Computed values

1. wurtzite zinc(II) oxide (P63mc, no. 186), Re at the Zn position, charge +2, spin 3/2, about Cs symmetry, nucleus: Zn with 4 O at 1.92 to 2.09 Å, 3.06 Å from the atom with the most spin, mean of 2 alike: PBEsol on HSE06 geometries (remark: another electronic state than HSE06's) quadrupole coupling eQVzz/h of ⁶⁷Zn 30.0 MHz, net spin on the atom (in its Voronoi cell) 0.016 electrons